MACE-MPA-0 (machine-learned potential) run on Rh3Ni7 in No. 12 finished: lowest optical phonon at the zone centre (negative if imaginary) = 99.36 cm⁻¹
EAM (force field) run on TaAu2 in No. 71 (remark: doubtful: it relaxed to a cell whose proportions differ from the given one's by over 8%) finished: lowest optical phonon at the zone centre (negative if imaginary) = 40.65 cm⁻¹
MACE-MPA-0 (machine-learned potential) run on Co2FePtNi2 in P4mm finished: lowest optical phonon at the zone centre (negative if imaginary) = 79.98 cm⁻¹
r²SCAN+D3(BJ) run on C12H8AgN5O3 in No. 5, P = 2 GPa finished: lowest optical phonon at the zone centre (negative if imaginary) = 22.82 cm⁻¹
PET-MAD-S 1.6 (machine-learned potential) run on ZrZn2Ga in No. 194 finished: lowest optical phonon at the zone centre (negative if imaginary) = 59.93 cm⁻¹
MACE-MPA-0 (machine-learned potential) run on CrMoN2 in P4/mmm finished: lowest optical phonon at the zone centre (negative if imaginary) = -167.3 cm⁻¹
PET-MAD-S 1.6+D3(BJ) (machine-learned potential) run on C7H7NO3S in No. 2, P = 6 GPa finished: lowest optical phonon at the zone centre (negative if imaginary) = 87.44 cm⁻¹
rVV10 run on C6H3F5O3Se in No. 2, P = 1.5 GPa finished: lowest optical phonon at the zone centre (negative if imaginary) = 21.31 cm⁻¹
HSE06 hybrid DFT run on PtCuGaIn in No. 216 finished: lowest optical phonon at the zone centre (negative if imaginary) = 76.40 cm⁻¹
PET-OMat-S (machine-learned potential) run on Sc5BiSiSe3S2 in No. 8 finished: lowest optical phonon at the zone centre (negative if imaginary) = 38.95 cm⁻¹
PET-OMAD-S (machine-learned potential) run on GeIn2S4 in No. 119 finished: lowest optical phonon at the zone centre (negative if imaginary) = -109.4 cm⁻¹
r2SCAN meta-GGA run on ordered Cd0.5Hg0.5S0.5Te0.5 in No. 156, (11-20) biaxial strain, ε = +0.5% finished: lowest optical phonon at the zone centre (negative if imaginary) = 25.18 cm⁻¹